Simulation summary

Crystal & Method & Al-Cl bond length in the transition state (breaking bond) [Å] & Absolute value of the transition-state imaginary frequency, frozen slab [cm-1] & Total net Bader charge of the adsorbed species in the TS geometry [e] & ΔZPE‡ (forward) [eV] \\
\hline
dissociation of adsorbed Al(C2H5)Cl into Al(C2H5)* and Cl* on Al-terminated Ni2Al3(10-11) & rev-vdW-DF2 & 2.77 & 26 & -0.45 & 0.00 \\
the reaction Al(CH3CH(CH2)CH3)Cl* → Al(CH3CH(CH2)CH3)* + Cl* on Al/Ru-terminated RuAl(110) & rev-vdW-DF2 & 2.65 & 60 & 0.43 & 0.03 \\